aluminum arsenide (F-43m), interstitial Zn at the As core of the 90° Shockley partial, Burgers vector 1/6⟨112⟩, line along ⟨110⟩, glide plane (111), core structure: glide set, with the double-period reconstruction, one defect per 16.1 Å of line
functional: HSE06 on r2SCAN geometries
remark: the same calculation in r2SCAN missed its lab check in Si; the core shifts or is rebuilt, so it depends on the defects' spacing
defect–dislocation binding energy for q = 0, positive for attraction: 2.00 eV

gallium arsenide (F-43m), Ge on As's site at the As core of the 30° Shockley partial, Burgers vector 1/6⟨112⟩, line along ⟨110⟩, glide plane (111), core structure: glide set, with its core atoms paired along the line, one defect per 16.0 Å of line
functional: r2SCAN
remark: this method missed its lab check in Si; includes the potential of a charged line, which depends on the cell
defect–dislocation binding energy for q = -1, positive for attraction: 0.61 eV

indium phosphide (F-43m), Al on In's site at the P core of the 30° Shockley partial, Burgers vector 1/6⟨112⟩, line along ⟨110⟩, glide plane (111), core structure: glide set, with its core atoms paired along the line, one defect per 16.7 Å of line
functional: dielectric-dependent r2SCAN hybrid on r2SCAN geometries
remark: the same calculation in r2SCAN missed its lab check in Si
defect–dislocation binding energy for q = 0, positive for attraction: 0.15 eV

silicon carbide (P63mc), interstitial C at the C core of the basal 90° Shockley partial, 4H polytype, Burgers vector 1/3⟨1-100⟩, line along ⟨11-20⟩, glide plane (0001), core structure: glide set, with the single-period reconstruction, one defect per 12.3 Å of line
functional: dielectric-dependent r2SCAN hybrid on r2SCAN geometries
remark: the same calculation in r2SCAN missed its lab check in Si; may include the metastable core's own relaxation
defect–dislocation binding energy for q = 0, positive for attraction: 5.63 eV

silicon (Fd-3m), Ru on Si's site at the 90° Shockley partial, Burgers vector 1/6⟨112⟩, line along ⟨110⟩, glide plane (111), core structure: glide set, with the double-period reconstruction, one defect per 15.4 Å of line
functional: HSE06 on r2SCAN geometries
remark: the same calculation in r2SCAN missed its lab check
dislocation binding energy with the Fermi level at the middle of the band gap, positive if attractive, defect charge 0 in the bulk and -1 at the dislocation core: 0.42 eV
defect–dislocation binding energy for q = 0, positive for attraction: 0.38 eV

niobium (Im-3m), Ga on Nb's site at the 1/2⟨111⟩ 71° mixed dislocation, 1/2⟨111⟩(110) slip system, dislocation line along ⟨111⟩, one defect every 8.5 Å along the dislocation
functional: RPBE on PBEsol geometries
remark: the same calculation in r2SCAN missed its lab check in other metals
dislocation binding energy E_b (E_b > 0 means attraction): 0.41 eV

Ag (Fm-3m), interstitial Ag at the 1/2⟨110⟩ edge dislocation, Burgers vector 1/2⟨110⟩, line along ⟨112⟩, glide plane (111), one defect per 9.9 Å of line
functional: RPBE on PBEsol geometries
remark: the same calculation in r2SCAN missed its lab check; may not be converged with the cell's size
dislocation binding energy E_b (E_b > 0 means attraction): 1.42 eV

aluminum antimonide (F-43m), Si on Al's site at the Al core of the 30° Shockley partial, Burgers vector 1/6⟨112⟩, line along ⟨110⟩, glide plane (111), core structure: glide set, with its core atoms paired along the line, one defect per 17.5 Å of line
functional: r2SCAN
remark: this method missed its lab check in Si; includes the potential of a charged line, which depends on the cell
defect–dislocation binding energy for q = +1, positive for attraction: 0.86 eV

gallium nitride (P63mc), Co on Ga's site at the threading mixed (a+c) dislocation, b = 1/3⟨11-23⟩, line direction [0001], slip plane (1-100), lowest-energy core found, one defect every 10.4 Å along the line
functional: HSE06 on r2SCAN geometries
remark: the same calculation in r2SCAN missed its lab check in Si; may not be converged with the cell's size; the clean core glided as it trapped holes
binding energy to the dislocation (positive = attractive) at a Fermi level 1 eV above the VBM: 1.18 eV
binding energy to the dislocation (positive = attractive) at a Fermi level 2.79 eV above the VBM: 0.86 eV

gallium phosphide (F-43m), Ni on Ga's site at the P core of the 90° Shockley partial, Burgers vector 1/6⟨112⟩, line along ⟨110⟩, glide plane (111), core structure: glide set, with the double-period reconstruction, one defect per 15.4 Å of line
functional: r2SCAN
remark: this method missed its lab check in Si; includes the potential of a charged line, which depends on the cell
binding energy to the dislocation (positive = attractive) at a Fermi level 0.45 eV above the VBM: 0.99 eV
binding energy to the dislocation (positive = attractive) at a Fermi level 1.15 eV above the VBM: 1.45 eV

gallium antimonide (F-43m), S on Sb's site at the Sb core of the 90° Shockley partial, Burgers vector 1/6⟨112⟩, line along ⟨110⟩, glide plane (111), core structure: glide set, with the double-period reconstruction, one defect per 17.3 Å of line
functional: r2SCAN
remark: this method missed its lab check in Si; includes the potential of a charged line, which depends on the cell
binding energy to the dislocation (positive = attractive) at a Fermi level 0.07 eV above the VBM: 0.80 eV
binding energy to the dislocation (positive = attractive) at a Fermi level 0.35 eV above the VBM: 1.50 eV

germanium (Fd-3m), interstitial Fe at the 90° Shockley partial, Burgers vector 1/6⟨112⟩, line along ⟨110⟩, glide plane (111), core structure: glide set, with the double-period reconstruction, one defect per 16.1 Å of line
functional: r2SCAN
remark: this method missed its lab check in Si
defect–dislocation binding energy for q = +1, positive for attraction: 0.44 eV
defect–dislocation binding energy for q = 0, positive for attraction: 0.81 eV

tungsten (Im-3m), Re on W's site at the 1/2⟨111⟩ screw dislocation, b = 1/2⟨111⟩, line direction ⟨111⟩, defect spacing of 8.2 Å along the line
functional: RPBE on PBEsol geometries
remark: the same calculation in r2SCAN missed its lab check
dislocation binding energy E_b (E_b > 0 means attraction): 0.22 eV